Simulation summary

Compound  Symmetry  Case  Method  Remark  Result
yttrium scandium aluminum nitride (YSc2AlN4)  Cmmm  Si on the N site (Si(N)) (next to 1 Al, 4 Sc and 1 Y), sublattice concentration 1/16  DFT (r2SCAN)  -  substitution energy 7.13 eV
KBC4N4  I41/a  neutral C interstitial, 40-atom cell, from the pure elements  DFT (PBEsol)  -  formation energy 2.25 eV
intermetallic PdNiSn4  P21/c  (010) slab, film thickness 13.9 Å  hybrid DFT (HSE06)  doubtful: it includes the strain energy of another functional's geometry  surface energy 0.71 J/m²
yttrium niobium nitride (YNbN2)  Pnma  (100) slab, film thickness 14.0 Å  SevenNet-0 (machine-learned potential)  -  surface energy 1.86 J/m²